First-principles data

C5H6N2O4 (P-1), +3% (010) biaxial strain / DFT (LDA) / computed band gap: 3.11 eV